PBEsol gives MnCo4 in P-1 a mean atomic volume of 10.8 Å^3/atom.

BLYP+D3 gives copper incorporated on the zinc sublattice (Cu$_{Zn}$) in ZnSnCdO$_{3}$ in P2$_{1}$/m, monoclinic (on 1 of 4 sublattice sites) a calculated width of the largest electronic gap close to E$_{F}$ of 0.235 eV and a calculated ε(lowest unoccupied) − ε(highest occupied) of 0.235 eV.

r2SCAN predicts that the (110) face of PtFe$_{4}$ in I4/m, tetragonal (9.2 Å thick film) has a surface formation energy of 2.67 J m-2.

r²SCAN+rVV10 predicts that Ga$_{4}$Cu in P3$_{1}$21, trigonal has an electronic DOS in a window of about ±0.4 eV centered on the Fermi energy of 0.320 states/eV per atom.

vdW-DF gives the (110) face of GaInLaCa in F$\bar{4}$3m, cubic (5.3 Å thick film) a calculated E$_{g}$ of 0.00 eV.

HSE06 predicts that the neutral magnesium vacancy (V$_{Mg}$) in Ga$_{8}$PdMg$_{2}$ in P4/mmm, tetragonal (supercell size: 33 atoms, reference: pure elements) (remark: doubtful: it includes the strain energy of another functional's geometry) has an energy of formation of 0.30 eV.

HSE12s gives the (11-20) surface of BaSrPtGe in R3m (11.0 Å film) a calculated E$_{g}$ of 0.00 eV.

HSE06 gives CoScH$_{3}$ in Cmcm, orthorhombic (remark: doubtful: it includes the strain energy of another functional's geometry) a ΔH$_{f}$ of -0.46 eV/atom.

PBEsol+SOC predicts that the neutral barium vacancy (V$_{Ba}$) in HfBa$_{6}$O$_{8}$ in Fm$\bar{3}$m, cubic (30-atom simulation cell) (remark: doubtful: the moment doesn't fit the electron count, so bands are partly filled on this k-mesh) has a cell spin magnetic moment of 1.825 Bohr magnetons, a highest spin magnetic moment among all atomic sites of 0.257 Bohr magnetons and a magnitude of the largest atomic orbital magnetic moment of 0.005 Bohr magnetons.

MACE-MPA-0 (machine-learned potential) gives magnesium incorporated on the silicon sublattice (Mg$_{Si}$) in Fe$_{5}$B$_{2}$Si in I4/mcm, tetragonal (on 1 of 4 sublattice sites) a substitution energy E$_{sub}$ of 2.72 eV.

r2SCAN gives Ga$_{6}$VTi$_{5}$ in Immm, orthorhombic a mean atomic volume of 15.1 Å^3/atom.

SevenNet-0 (machine-learned potential) predicts that Ni$_{2}$PdPt in R3m, rhombohedral has a lowest zone-center optical phonon frequency (negative if imaginary) of 52.83 cm-1.

HISS predicts that the (001) face of PbO$_{2}$ in C2/m, monoclinic (8.4 Å thick film) has a calculated E$_{g}$ of 1.64 eV. In experiments on bulk PbO2 (β, P42/mnm), the optical gap is 1.7 eV.

LDA gives a neutral O vacancy (3-fold site) in CdSnWO6 in P42nm (36-atom cell, from the pure elements) (remark: doubtful: it includes the strain energy of another functional's geometry) an energy of formation of 3.70 eV.

HSE06 gives the (100) face of GaRuMg in Amm2, orthorhombic (10.5 Å thick film) a vacuum work function of 4.24 eV.

GAM predicts that the (11$\bar{2}$0) face of InNi$_{2}$La in P6$_{3}$/mmc, hexagonal (11.0 Å thick film) (remark: doubtful: it includes the strain energy of another functional's geometry) has a surface formation energy of 1.20 J m-2.

r2SCAN predicts that Co substituting for Cr in MoCr2 in Fd-3m (1 in 16) has a substitution energy E$_{sub}$ of -0.21 eV.

HSE06 predicts that ZrSc$_{2}$MgO in P4/mmm, tetragonal has an electronic DOS in a window of about ±0.4 eV centered on the Fermi energy of 0.501 states/eV per atom.

LDA gives the neutral rhodium vacancy (V$_{Rh}$) in ZnRhSc$_{2}$ in Fm$\bar{3}$m, cubic (supercell size: 32 atoms, reference: pure elements) an energy of formation of 2.61 eV.

PET-OMAD-S (machine-learned potential) predicts that ordered PbSnSe$_{0.5}$Te$_{0.25}$S$_{1.25}$ in Immm, orthorhombic has a bulk elastic modulus of 52 GPa.

HSE06 predicts that aluminum incorporated on the silicon sublattice (Al$_{Si}$) (6-fold site) in CoTiSi$_{4}$ in R$\bar{3}$m, rhombohedral (on 1 of 16 sublattice sites) has an electronic DOS in a window of about ±0.4 eV centered on the Fermi energy of 0.264 states/eV per atom.

r²SCAN+D3(BJ) gives As substituting for Se (next to 3 Hf) in Hf2ZrS4Se2 in P3m1 (1 in 8) an a-axis lattice constant of 3.668 Å.

PBEsol predicts that the (11$\bar{2}$0) face of V$_{2}$CS in R$\bar{3}$m, rhombohedral (7.6 Å thick film) has an electronic DOS in a window of about ±0.2 eV centered on the Fermi energy of 0.904 states/eV per atom.

LDA predicts that indium incorporated on the magnesium sublattice (In$_{Mg}$) in ZnPdRhMg in F$\bar{4}$3m, cubic (on 1 of 8 sublattice sites) (remark: doubtful) has a substitution energy E$_{sub}$ of 0.16 eV.